DFT results

harmonic transition-state theory on rev-vdW-DF2 predicts that BH2I* dissociation to BH2* + I* at the (111) surface of molybdenum (remark: this method missed its lab check on barriers; no saddle was found on the path) has a 200 °C forward rate constant, log10(k/s⁻¹) of 12.8, a 300 °C forward rate constant, log10(k/s⁻¹) of 12.9, a 400 °C forward rate constant, log10(k/s⁻¹) of 13.1 and a base-10 logarithm of the reactive sticking coefficient at 300 °C of 0.0.

harmonic transition-state theory on RPBE//rev-vdW-DF2 predicts that the reaction CH3CHCHCH2* → CH2CHCHCH2* + H* on Ir(100) has a 200 °C forward rate constant, log10(k/s⁻¹) of 7.9, a 300 °C forward rate constant, log10(k/s⁻¹) of 8.7, a 400 °C forward rate constant, log10(k/s⁻¹) of 9.2 and a log10 of the backward rate constant in site⁻¹ s⁻¹ at 300 °C and unit coverages of 4.4.

harmonic transition-state theory on rev-vdW-DF2 predicts that the reaction Rh(CH2CHCHCH2)(Cp)* → Rh(CH2CHCHCH)(Cp)* + H* on Rh(111) precovered with 5.7 NH per nm² (slab area 1.57 × 10⁻¹⁴ cm² per cell) (remark: this method missed its lab check on clean surfaces' barriers; an adsorbate's ring lies on the surface, and has nearly left its metal; an adsorbed state may be short-lived; may be too fast, as any rise to the separated fragments isn't counted) has a 200 °C forward rate constant, log10(k/s⁻¹) of 5.3, a 300 °C forward rate constant, log10(k/s⁻¹) of 6.7 and a 400 °C forward rate constant, log10(k/s⁻¹) of 7.6.